First-principles data

We ran DD-r2SCAN on the (Sc_Mg–V_O) defect complex in MgO (magnesia) in Fm-3m, no. 225 (most stable configuration of each charge state) (remark: the pair may not be bound; not checked against measurements) and found that its ΔV_rel (q = +2, EF = EV) is 8.4 Å³ and its relaxation volume for q = +2, EF at the CBM is 29.1 Å³.
We ran rev-vdW-DF2 on the band of the Si-O stretch of O bonded to Ga and Si (mixed with the Ga-O stretch of O bonded to Ga and Si; one mode per cell) at the reacting site after the step Ga-O-H* + HfCl4 → Ga-O-HfCl3* + HCl (earlier: GaMe3 binds at O-H and loses Me as CH4, then H2O replaces the grafted group's Me with OH, releasing CH4 (twice)) on α-cristobalite SiO2(101) with 4.9 single silanols per nm² (1.6 nm² cell) (remark: the product may have lower forms) and found that its mean length of the bonds involved in the stretch is 1.606 angstrom.
We ran r²SCAN on interstitial Au in rhombohedral YOF in R-3m (remark: the spin is unsure; a lower state may be missing; the guest may have taken a host atom's site) and found that its unpaired electron number in the q = -1 state is 0.0.
We ran r2SCAN+rVV10 on rescaled rev-vdW-DF2 geometries on Ir replacing one Rh atom at a depth of 0.5 Å in Si-terminated RhSi(011) (MnP structure) (b < a < c setting) (remark: the same calculation in rev-vdW-DF2 missed its lab check on pure metals) and found that its formation energy of substitutional Ir on the Rh site (referenced to the elemental solids) is 0.24 eV and its E_segr from a like site at 3.3 Å depth to this site (negative if exothermic) is 0.04 eV.
When wurtzite ZnO with Al on 12.5% of the cation sites and compensating vacancies on 6.25% of the cation sites (stress-free, one quasi-random Zn39Al6O48 cell, lowest unconstrained path found for polarization reversal in 48 formula units) is calculated with r²SCAN (remark: not checked against measurements), the energy barrier to polarisation reversal, ΔEb is 32.3 meV per formula unit.
When Al(CH3CH(CH2)CH3)2(CH2CHCH2) on Al-terminated NiAl(100) is calculated with rev-vdW-DF2 (remark: this method missed its lab check), the Ead (negative = bound) is -3.05 eV and the energy of formation from Al(s), CH4(g) and H2(g) is 5.43 eV.
When the elementary step CH3CH2I* → CH2CH2I* + H* on CO-covered Mo(110) with 10.7 preadsorbed CO per nm² (lateral cell area: 1.12 nm²) is calculated with r2SCAN+rVV10//rev-vdW-DF2 (remark: not checked against measurements), the ΔE_rxn (species adsorbed separately) is 0.64 eV.
When an O atom (bonded to 2 Ga and 1 Zn; 3.55 Å from the defect) at interstitial H (charge +1; as a hydroxyl; nearest metals Zn at 2.3 Å, Zn at 2.4 Å, Zn at 2.4 Å, Zn at 2.6 Å and Ga at 3.6 Å) in Ga-Zn-O in the amorphous phase (Ga:Zn at. ratio 1:1) is calculated with LAK on r2SCAN geometries (remark: such values missed their lab check; a learned potential made the glass), the ¹⁷O quadrupole coupling constant (C_Q) is 3.93 MHz.